Formula & Symmetry & System & Functional & Remark & Result \\
\hline
electron-induced heterolytic cleavage SiClBrI$_2$ → SiBrI$_2$⁺ + Cl⁻ in the gas phase & - & - & PBE0-D3(BJ)//ωB97X-D3(BJ) & not checked against measurements & thermochemical threshold energy at 0 K 8.13 eV \\
bare Mo(110) & - & C atom (in C5H5Ru; bonded to H, 2 C and Ru; one of 5 alike) of the adsorbed product of the step RuCp2 → Ru(C5H5)* + C5H5*, coverage 0.89 per nm² & r2SCAN on r2SCAN+rVV10 geometries & the product may have lower forms & Bader charge of C (ground state) -0.14 e; Bader charge of C (with the core hole, counting its charge) -1.25 e; adsorbate's gain of Bader electrons with the core hole (which overstates the charge transfer) 0.83; range of the initial-state C 1s shifts over the like atoms (highest less lowest) 0.07 eV \\
HfSiO$_4$ (hafnium silicate) & I4$_1$/amd & defect pair of phosphorus at the silicon position and an oxygen-site vacancy, lowest formation energy configuration for each q & DD-r2SCAN & not checked against measurements & relaxation volume (charge +1, Fermi level at the valence band top) -3.9 Å³; relaxation volume (charge +1, Fermi level at the conduction band bottom) 0.0 Å³; slope of the formation energy with tensile biaxial strain in the (001) plane (charge +1, Fermi level at the valence band top) 36 meV/%; slope of the formation energy with tensile strain under uniaxial stress along [100] (charge +1, Fermi level at the valence band top, minimum over orientations) 6 meV/%; slope of the formation energy with tensile strain under uniaxial stress along [100] (charge +1, Fermi level at the valence band top, maximum over orientations) 28 meV/% \\
Si$_3$N$_4$ (amorphous, 4.3 NH$_2$ + 4.3 NH per nm²) & - & surface Si atom (bonded to 3 N, and to N of the adsorbate; 1.4 Å below the adsorbate-free surface's top heavy atom) beside intact adsorbed Sn(NMe2)4, adsorption density 0.86 nm⁻² & r2SCAN+rVV10 & one small patch, and a learned potential made the glass; the surface is metastable, as it has a lower form; partly dissociated, with a bond stretched by over 18%; a bond of the surface opens & shortest bond length Si-N 1.70 Å; longest bond length Si-N 1.78 Å; bond length Si-N (to the adsorbate) 1.83 Å \\
pre-reaction complex in the gas-phase reaction of MoCl$_5$ with SiH$_3$NHSiH$_3$ to give Mo(N(SiH$_3$)$_2$)Cl$_4$ and HCl & - & doublet; second reactant: a molecular model of an imide bridge; surface modeled: silicon nitride & ωB97X-D3(BJ) & - & Mo-Cl distance (bond that the reaction breaks) 2.28 Å; Mo-Cl Mayer bond order (bond that the reaction breaks) 1.11; H-N distance (bond that the reaction breaks) 1.02 Å; H-N Mayer bond order (bond that the reaction breaks) 0.88; Mo-N distance (bond that the reaction forms) 2.29 Å; Mo-N Mayer bond order (bond that the reaction forms) 0.42 \\
Al(CH$_3$)* on Ru(10$\bar{1}$1) & - & lateral cell area: 0.93 nm² & r2SCAN+rVV10//rev-vdW-DF2 & not checked against measurements; at best metastable in rev-vdW-DF2; a forced packing, past saturation & mean formation energy per adsorbate (11.9 per nm², against Al(s), CH4(g) and H2(g)) -0.77 eV; mean formation energy per adsorbate (13.0 per nm², against Al(s), CH4(g) and H2(g)) -0.49 eV \\
hydroxylated α-Al$_2$O$_3$(0001) slab bearing 15.3 bridging OH per square nanometer of surface & - & band of the bend of OH bonded to two Al (the 3rd highest in wavenumber of 3 such; one mode per cell) at the reacting site before the step O-H* + HfI4 → O-HfI3* + HI, A$_{cell}$ = 1.4 nm² & PBEsol & such values missed their lab check in r2SCAN+rVV10; less sure, as it couples to atoms that were held & harmonic wavenumber 729 cm-1 \\
SiF$_2$CH$_3$(ads) on PtSi(011) (b < a < c setting) with outermost Si layer & - & - & rev-vdW-DF2 & - & net Bader charge on the adsorbate 0.05 e; work function change on adsorption (one adsorbate per 1.58 nm²) 0.06 eV; highest harmonic wavenumber of the adsorbate 3027 cm-1 \\